DFT results

Task: estimate the r2SCAN+rVV10 result for Cs3SbTe4 (P1, No. 1).
Answer: density 4.58 g/cc, energy above the convex hull of competing phases 49 meV per atom and cohesive energy E_c 2.72 eV per atom

Q: What does r2SCAN+rVV10 give for lanthanum indium boride (La3InB) (Pm-3m, No. 221)?
A: The net magnetic moment μ is 0.00 Bohr magnetons per atom.